{"formula": "Hf atom occupying an Nb site in amorphous NbN", "case": "mean value over the sites sampled", "xc": "PBEsol on r2SCAN geometries", "remark": "not checked against measurements; a learned potential made the glass; sites were chosen for an easy hop of the host's atom", "binding energy to a neighbouring Nb vacancy (positive if they attract) [eV]": 0.06, "barrier to hop into a neighbouring Nb vacancy [eV]": 1.29, "activation energy of the vacancy hop relative to Nb's own (barrier difference less binding) [eV]": -0.30}
{"formula": "Sn on Nb's site in amorphous NbN", "case": "mean over sites", "xc": "r2SCAN", "remark": "not checked against measurements; a learned potential made the glass; some hops differ from the host atom's; sites were chosen for an easy hop of the host's atom", "binding energy to a neighbouring Nb vacancy (positive if they attract) [eV]": 0.38, "activation energy of the vacancy hop relative to Nb's own (barrier difference less binding) [eV]": -1.31}